Compound	Method	Remark	Result
CaHf on amorphous ZrO2	r2SCAN with HSE06 band edges	a learned potential made the glass; doubtful	p-type SBH 4.38 eV
Im-3m Mo(110) on R-3m Bi2Se3(0001)	r2SCAN+rVV10 with HSE06 band edges	this method failed a lab check: a barrier's change between two metals on one substrate	p-type SBH 0.841 eV
a-HfSiO₄ covered by Mo₃Re	r2SCAN with HSE06 band edges	a learned potential made the glass; doubtful	p-type SBH 4.68 eV
a-HfO₂ covered by CuTl	r2SCAN with HSE06 band edges	a learned potential made the glass; doubtful	p-type SBH 3.92 eV
a-Al₂O₃ covered by Ir₃Si	r2SCAN with HSE06 band edges	a learned potential made the glass; doubtful	p-type SBH 3.52 eV
Cr3Rh on amorphous HfO2	r2SCAN with HSE06 band edges	a learned potential made the glass; doubtful	p-type SBH 3.87 eV
a-SiO₂ covered by HfTi	r2SCAN with HSE06 band edges	a learned potential made the glass; doubtful	p-type SBH 5.54 eV
a-ZrO₂ covered by SrTi	r2SCAN with HSE06 band edges	a learned potential made the glass; doubtful	p-type SBH 4.36 eV
a-Al₂O₃ covered by Pt₃V	r2SCAN with HSE06 band edges	a learned potential made the glass; doubtful	p-type SBH 3.54 eV
a-ZrO₂ covered by La₃Ir	r2SCAN with HSE06 band edges	a learned potential made the glass; doubtful	p-type SBH 4.33 eV
a-SiO₂ covered by LaTc	r2SCAN with HSE06 band edges	a learned potential made the glass; doubtful	p-type SBH 6.22 eV
a-Hf₀.₆Si₀.₄O₂ gate dielectric on 4H-SiC	r2SCAN with hybrid band edges	a learned potential made the glass	valence band discontinuity (barrier for holes) 2.46 eV
I4/mcm Mo2B(101) on I4/mmm Bi2O2Te(112)	r2SCAN+rVV10 with HSE06 band edges	this method failed a lab check: a barrier's change between two metals on one substrate	p-type SBH 0.510 eV
AgTi on amorphous HfO2	r2SCAN with HSE06 band edges	a learned potential made the glass; doubtful	p-type SBH 4.27 eV
a-HfO₂ covered by Mg₃Zr	r2SCAN with HSE06 band edges	a learned potential made the glass; doubtful	p-type SBH 4.59 eV
a-SiO₂ covered by RuTi	r2SCAN with HSE06 band edges	a learned potential made the glass; doubtful	p-type SBH 5.29 eV